[LDA] half-Heusler MgPtSn: formation energy = -0.70 eV atom⁻¹
[r2SCAN] Ca4Ge3Si2O14 (P321): mean atomic volume = 12.6 Å3/atom
[r2SCAN] BaGe6 (Cmcm): energy width of the hyperbolic regime = 0.57 eV, C* = 4, CIE 1976 lightness (L*) = 78, CIELAB a* = -1, colour coordinate b* = -4, smallest eigenvalue of the plasma frequency tensor = 1.74 eV
[r2SCAN+rVV10] LiRaF3 (Pm-3m): lowest zone-center optical phonon frequency = 143 cm^-1, highest Γ-point phonon frequency including LO–TO splitting = 476 cm^-1, mean polar phonon frequency = 154 cm^-1
[HSE06] LiSrSb (P63/mmc): computed Eg (direct) = 1.81 eV, crystal density = 4.27 g/cm^3, E_hull (compound itself excluded from the hull) = 8 meV per atom
[linear response in PBEsol] Ba2PdCd (Amm2): electron-phonon coupling constant λ = 0.42
[DD-r2SCANH with spin-orbit coupling] Ac2Th2O6Te (P4/nmm): DD-r2SCANH minimum direct gap minus fundamental gap = 0.00 eV
[r2SCAN] Cs2NaPbBr2Cl4 (I4/mmm): mean atomic volume = 33.6 Å3/atom